CaAlCmO4 [I4mm, #107]
functional: r2SCAN shifted to the HSE06 gap
refractive index at long wavelengths: 1.97
electronic permittivity: 3.90
refractive index at 589 nm: 2.01
birefringence at long wavelengths: 0.019
birefringence at 589 nm: 0.018
Abbe number: 45

V2Co3Ga2 [R-3m, #166]
functional: r2SCAN meta-GGA
volume: 13 Å³/atom

Co21Sn2B6 [Fm-3m, #225]
functional: r2SCAN with spin–orbit coupling
spin magnetisation: 1.07 T
experimental value: saturation moment per atom = 0.514 μB (tau (Cr23C6 type), per Co atom, extrapolated to 0 K and infinite field)

Zr3Ni6Zn2 [Im-3m, #229]
functional: r2SCAN meta-GGA
interband ε2 (0.5 eV): 114
interband ε2 (0.75 eV): 72
interband ε2 (1 eV): 48
interband ε2 (1.25 eV): 39
interband ε2 (1.5 eV): 38
interband ε2 (2 eV): 30

La3NS3 [Pnma, #62]
functional: r2SCAN meta-GGA
electron density of states mass: 0.64 m_e
effective density of conduction states at 300 K: 1.3e+19 per cm³
distance to the next conduction band: 0.38 eV
hole mass: 2.5 m_e
hole density of states mass: 4.7 m_e
effective density of valence states at 300 K: 2.6e+20 per cm³

C9H8ClN9O6 [P-1]
functional: r2SCAN+rVV10
electrons per atom (filled shells, N 2p): 2.8
band centre from the valence band top (filled shells, N 2p): -5.99 eV
electrons per atom (filled shells, Cl 3p): 5.7
band centre from the valence band top (filled shells, Cl 3p): -0.42 eV

Ca2Ag5Zn2Al [P4/mbm, #127]
functional: r2SCAN meta-GGA
mean Bader basin volume (Ca): 14.0 Å³
mean Bader basin volume (Ag): 24.0 Å³
mean Bader basin volume (Zn): 16.2 Å³
mean Bader basin volume (Al): 14.7 Å³

C14H26N4O10 [P-1, #2]
functional: r2SCAN+rVV10
energy above hull: 107 meV/atom
cohesive energy: 4.57 eV/atom
density: 1.55 g/cm³

ZrMo5 [C2/m]
functional: r2SCAN meta-GGA
width of hyperbolic range: 0.00 eV
mean interband ε2 from 800 to 2500 nm: 44

Ca2MgPt3 [R-3m, #166]
functional: r2SCAN meta-GGA
plasma frequency: 4.31 eV
rms Fermi velocity: 6.33 ×10⁵ m/s
resistivity times mean free path: 17.5 ×10⁻¹⁶ Ω m²
lowest plasma frequency: 4.02 eV
highest plasma frequency: 4.84 eV
resistivity times mean free path along best axis: 14.5 ×10⁻¹⁶ Ω m²

CsMn2V2O7Cl [Pma2, #28]
functional: r2SCAN+U
hole mass (along b): 5.3 m_e
hole mass (along c): 5.8 m_e

C7H7N3 [Pca21, #29]
functional: r2SCAN+rVV10 shifted to the HSE06 gap
refractive index at 589 nm (along a): 2.39
refractive index at 589 nm (along b): 1.80
refractive index at 589 nm (along c): 1.74